Simulation summary

When MgScAl6 (P4/mmm, tetragonal) is calculated with DFT-r2SCAN, the average DOS within approximately ±0.2 eV of the Fermi level is 0.360 states/eV per atom.
When ScFe2Ga4 (I4/mmm, tetragonal) (at 8 GPa) is calculated with DFT-PBEsol, the average DOS within approximately ±0.2 eV of the Fermi level is 0.594 states/eV per atom, the spin polarisation in the vicinity of the Fermi level is -3.20 %, the maximum spin magnetic moment on a single atom is 1.611 μ_B, the MAE per atom (> 0 for easy axis) is -0.098 meV per atom, the magneto-crystalline anisotropy energy (MAE) per volume (positive values favour an easy axis) is -1.177 MJ/m³ and the orbital magnetic moment of the most magnetic element is 0.036 μ_B.